1. Ca5In in P4/mmm, neutral Ca vacancy (site 3 of 3), 24-atom cell, Ca-rich: PET-OMAD-S (machine-learned potential) defect formation energy 0.95 eV
2. Hf2Zr2Al3 in #65, neutral zirconium monovacancy, 28-atom supercell, referenced to the pure elements: N12 (remark: doubtful: it includes the strain energy of another functional's geometry) defect formation energy 4.40 eV
3. Ge7Si3C4 in Cm, neutral C vacancy (site 3 of 4), 42-atom cell, from the pure elements: r2SCAN defect formation energy 0.38 eV
4. Ga2Al2P3As in #35, neutral aluminum antisite on the arsenic site, 32-atom supercell, referenced to the pure elements: LDA (remark: doubtful: it includes the strain energy of another functional's geometry) defect formation energy 3.48 eV
5. SrAg6Sn2 in #123, neutral strontium monovacancy, 36-atom supercell, referenced to the pure elements: BEEF-vdW (remark: doubtful: it includes the strain energy of another functional's geometry) defect formation energy 2.82 eV
6. Cd4S3Se in P-4m2, neutral S vacancy (site 2 of 2), 32-atom cell, from the pure elements: r2SCAN+D4 defect formation energy 3.23 eV
7. Hf2Ni9Al in #123, neutral nickel monovacancy (site 4 of 4), 48-atom supercell, referenced to the pure elements: r2SCAN defect formation energy 1.69 eV
8. LiZrRhSn in #216, neutral tin monovacancy, 32-atom supercell, referenced to the pure elements: PBEsol defect formation energy 4.98 eV
9. MnAuO3 in #11, neutral oxygen monovacancy (next to 1 Au and 2 Mn), 30-atom supercell, referenced to the pure elements: HSE06 (remark: not the ground state; doubtful: it includes the strain energy of another functional's geometry) defect formation energy 2.63 eV
10. Pt2CuGa in #139, neutral copper antisite on the platinum site, 32-atom supercell, referenced to the pure elements: LDA (remark: doubtful: it includes the strain energy of another functional's geometry) defect formation energy 0.83 eV
11. HfTiFe2Ir2Ga2 in P-4m2, neutral Hf-on-Fe antisite, 32-atom cell, from the pure elements: PBEsol defect formation energy 1.81 eV
12. Sr2Ag4SbAs3 in P-4m2, neutral Sr vacancy, 30-atom cell, from the pure elements: WC (remark: doubtful: it includes the strain energy of another functional's geometry) defect formation energy 4.30 eV